Computed values

compound	case	theory	remark	¹⁷O quadrupole coupling constant (C_Q) [MHz]
amorphous InGaZnO4 of low density (5.53 g/cm³)	O atom (bonded to 2 In and 1 Ga; 2.83 Å from the defect) at an O vacancy holding two H (charge +2; as one H on metal and a hydroxyl; the missing O was bonded to 3 In and 1 Ga; nearest metals Ga at 1.9 Å, In at 2.3 Å, In at 2.4 Å, In at 2.6 Å and In at 3.5 Å)	LAK on r2SCAN geometries	such values missed their lab check; a learned potential made the glass; includes a lasting rearrangement of the glass; the sign means little, as η is near 1	-3.96